First-principles data

BaCu2P2 (space group P4/nmm), neutral Ba vacancy, 30-atom cell, from the pure elements by HSE06 hybrid DFT (remark: doubtful: it includes the strain energy of another functional's geometry) → formation enthalpy 4.51 eV
In4GaAl2As7 (space group R3m), neutral interstitial F (F_i), 42-atom supercell, referenced to the pure elements by BEEF-vdW (remark: doubtful: it includes the strain energy of another functional's geometry) → formation enthalpy -2.06 eV